Computed values

tetragonal HgZnC$_4$N$_4$S$_4$ (I$\bar{4}$) / r²SCAN / ΔE$_f$: 0.05 eV/atom
tetragonal TiTa$_2$Ru$_5$Al$_2$ (P4/mmm) / GGA-PBEsol / ΔE$_f$: -0.62 eV/atom
ZrTa2TiSi2 (Cm) / HSE (remark: doubtful: it includes the strain energy of another functional's geometry) / ΔE$_f$: -0.71 eV/atom
monoclinic CsRbLiSb (P2$_1$/m) / SCAN+rVV10 / ΔE$_f$: -0.57 eV/atom
rhombohedral NiYScSiO$_6$ (R3) / HSE / ΔE$_f$: -2.95 eV/atom
monoclinic MgGa$_2$Se$_2$Te$_2$ (C2) / LDA / ΔE$_f$: -0.59 eV/atom
tetragonal Ba$_2$AgAsO$_6$ (I4/m) / r²SCAN / ΔE$_f$: -1.79 eV/atom
Ca2C3 (C2/m) / MS-B86bl (remark: doubtful: it includes the strain energy of another functional's geometry) / ΔE$_f$: -0.15 eV/atom
tetragonal BiAlO$_2$S (P4mm) / GGA-PBEsol / ΔE$_f$: -1.73 eV/atom
cubic RuCo$_2$Ga (Fm$\bar{3}$m) / LDA / ΔE$_f$: 0.03 eV/atom
ZrPt2Cu (I4/mmm) / GGA-PBEsol / ΔE$_f$: -0.84 eV/atom
tetragonal NaLiAg$_2$HfS$_4$ (P$\bar{4}$2m) / vdW-DF3-opt1 / ΔE$_f$: -1.04 eV/atom